compound; space group; case; functional; remark; result
monoclinic ordered Sb₂Se₁.₅Te₁.₅; Pm; -; LDA; doubtful: the gap is so narrow that the bands may be inverted; directionally averaged hole effective mass (harmonic mean) 0.470 mₑ
pyrite-type RuS₂; -; (0 0 1) surface plane, 8.4 Å film; HSE06; -; electron affinity χ 3.7 eV
hexagonal ZrCl₃; P6₃/mcm; P substitutional on Cl (P_Cl), 1 in 18; r²SCAN; doubtful; near-Fermi-level density of states (DOS, window half-width ≈ 0.4 eV) 0.072 states/eV per atom
zincblende MgSe; -; (1 1 0) surface plane, 12.6 Å film; PBE+D3(BJ)+SOC; -; electron affinity χ 3.5 eV